compound & symmetry & method & remark & result \\
\hline
CuCl₃ (copper chloride) & C2/m, no. 12 & r2SCAN+D4 & - & magnetization M 0.0 μ_B/atom \\
Ta₆CN₅ & Amm2, no. 38 & r²SCAN & - & volume per atom 11 Å³/atom \\
LaAl₂SiSn & P3m1, no. 156 & HSE & - & calculated band-gap energy 0.0 eV \\
KAgAcScSe₄ & P2/m, no. 10 & GGA-PBEsol & doubtful & direction-averaged hole mass m_h (harmonic mean) 0.378 m_e \\